First-principles data

## rhombohedral AlLaO3 (space group R-3c), N(O)–Vac(O) center, defect charge of +3
r2SCAN results
atoms-in-molecules (AIM) charge of one oxygen atom 2.9 Å from the defect's center: -1.57 e
atoms-in-molecules (AIM) charge of one oxygen atom 3.0 Å from the defect's center: -1.55 e
2-atom average of the Al net atomic charge (Bader) at 3.1 Å from the defect center: 2.50 e
atoms-in-molecules (AIM) charge of one oxygen atom 3.2 Å from the defect's center: -1.58 e
atoms-in-molecules (AIM) charge of one oxygen atom 3.3 Å from the defect's center: -1.56 e
atoms-in-molecules (AIM) charge of one oxygen atom 3.4 Å from the defect's center: -1.56 e

## the reaction MoOCl4* + H* → MoOCl3* + HCl* on Si-terminated Mo3Si(110) precovered with 14.8 H per nm², 1.35 nm² cell
rev-vdW-DF2 results
remark: the barrier may be too high, as the path starts above the reactants' lowest state; the layer rearranges into a higher form than its reference, and a lower one may exist; the barrier may be too low, as DFT didn't follow the whole path
length of the breaking Mo-Cl bond in the transition state: 3.10 Å
forming Cl-H bond distance at the TS: 1.46 Å
transition-state imaginary-mode wavenumber with immobile slab atoms, sign dropped: 129 1/cm
net Bader charge of the adsorbate at the transition state: -1.10 e
zero-point energy correction to the forward activation energy: -0.09 eV

## rutile O2Sn (space group P42/mnm), Nb(Sn)–Zn(Sn) center, charge 0, spin 1/2, about Cs symmetry, nucleus: O with 2 Sn at 2.14 to 2.17 Å and 1 Zn at 2.27 Å, with the most spin
HSE06 results
p-orbital spin population in the atom's PAW sphere: 0.727 electrons

## ordered Hf0.5Zr0.5O2 (space group P21), Zn(Hf), ordered alloy
r2SCAN results
Q_Bader(Zn), q = +2: 1.39 e

## CaF2 (space group Fm-3m), Bi(Ca), chemical potentials referenced to the elemental phases
r2SCAN with HSE06 band edges results
remark: not checked against measurements
defect formation energy at mid-gap: 5.66 eV
ground-state defect charge for E_F − E_V = E_g/2: 1 e

## OZn, F(O)–Vac(Zn) center, total magnetic moment 2 μB for q = +1 and 1 μB for q = 0
DD-r2SCAN results
remark: the carrier changes its orbital on the way; such barriers missed their lab check, and real ones can be far lower
Marcus barrier for electron capture in charge state +1: 0.74 eV
hole capture barrier from Marcus theory (initial charge state 0): 0.00 eV

## wurtzite GaN (space group P63mc), Mn on Ga's site next to a vacancy of Ga, charge -2, spin 3/2, about Cs symmetry, nucleus: Ga with 4 N at 1.94 to 1.96 Å, 3.21 Å from the atom with the most spin, mean of 2 alike
HSE06 results
remark: may be spin-contaminated; the isotropic part lacks core polarization
gallium-69 contact hyperfine constant: 7.24 MHz
anisotropic part (A∥ − a_iso)/2 of the ⁶⁹Ga hyperfine interaction: 0.61 MHz

## HfO2:Sc (Pca2₁, 12.5% cation-site substitution, 3.12% of O sites vacant for charge balance), film orientation (001), biaxial strain 0%, one Hf28Sc4O62 SQS, switching path: uniform, polar ↔ spacer layer swap
PBEsol results
remark: not checked against measurements
ferroelectric switching barrier: 56.8 meV per formula unit
E_reversed − E_initial (dopants fixed in place): 30.2 meV per formula unit
½ΔP on switching, c-axis component: 45.4 μC cm⁻²

## AlH(CH3)* on Al/Ru-terminated RuAl(110)
rev-vdW-DF2 results
shortest adsorbate-to-substrate Al–Ru bond distance: 2.44 Å
minimum Al(ads)-Al(surf) bond distance: 2.88 Å
shortest adsorbate-to-substrate H–Ru bond distance: 1.67 Å
internal Al-C bond length of the adsorbate: 1.96 Å
internal C-H bond length of the adsorbate: 1.10 Å
internal Al-H bond length of the adsorbate: 1.98 Å

## S added to a Ga dangling bond backed by two As and one O, near the interface between Al2O3 and the cation-terminated (001) face of In0.5Ga0.5As, 0.4 Å inside In0.5Ga0.5As from interface 1, the cation-terminated top In0.5Ga0.5As (001) surface capped by Al2O3
r2SCAN results
remark: one site in one model; one charge is only metastable; a lower structure may be missing; the passivant also bonds to other atoms; the same calculation in HSE06 missed its lab check
thermodynamic charge transition level ε(+1/0) referenced to the In0.5Ga0.5As valence band maximum: 0.52 eV
thermodynamic charge transition level ε(0/-1) referenced to the In0.5Ga0.5As valence band maximum: -0.32 eV

## the aqueous oxidation of the Si-H bond of Si(OSiH3)2(SiH3)-H (a cluster model of silicon's native oxide) by ClO⁻, 3 further explicit waters, etchant at 1 mol/L, multistep oxidation
ωB97M-V/C-PCM//B3LYP-D4 results
remark: this method missed its lab check; no saddle was found, so a constrained structure stands in for it; in ωB97M-V/SMD it lies below a neighboring minimum, so is no barrier from that side
Gibbs free energy of the first transition state (Si-O bond formation) relative to the separated reactants at 25 °C: 26.4 kJ mol⁻¹

## Ag_Zr in a-ZrB2, mean value over the sites sampled
r2SCAN results
remark: not checked against measurements; a learned potential made the glass; some hops differ from the host atom's; sites were chosen for an easy hop of the host's atom
E_bind to an adjacent Zr vacancy (> 0 for attraction): 0.33 eV

## monoclinic HfO2 (space group P21/c), Y on Hf's site next to interstitial Li, charge +1, spin 1/2, about C1 symmetry, nucleus: O with 3 Hf at 2.03 to 2.18 Å, 2.75 Å from the atom with the most spin
DD-PBE0 on HSE06 geometries results
remark: a lower, rearranged state exists; the sign means little, as η is near 1
¹⁷O nuclear quadrupole coupling e²Qq/h: -1.51 MHz

## Ir(111), with a quarter layer of O in fcc hollows (2×2), Ir atom (bonded to 9 C) of intact adsorbed (1,5-cyclooctadiene)(ethylcyclopentadienyl)iridium, coverage 0.98 per nm²
RPBE ΔSCF on r2SCAN+rVV10 geometries results
remark: its lab check passed, but had no case like this; less sure for a transition metal in a compound
Ir 4f7/2 binding energy (referenced to the Fermi level, calibrated to one measured line): 61.60 eV
Ir 4f7/2 core-level shift with respect to the substrate line: 0.79 eV

## LiF(100), ligand transfer F* + Ga(CH3)3 → CH3* + GaF(CH3)2, which hands CH3 to a top Li atom (originally bonded to 5 F), 1.18 nm² cell
RPBE//r2SCAN+rVV10 results
remark: not checked against measurements; the ligand ends on another atom
overall reaction energy, separated reactants to separated products: 2.26 eV

## gaseous ReI5, name: rhenium pentaiodide
CCSD(T)//ωB97X-D3(BJ) results
remark: not checked against measurements; probably a little low, as the bonds to iodine come out too short
electron affinity at the fixed neutral geometry: 3.16 eV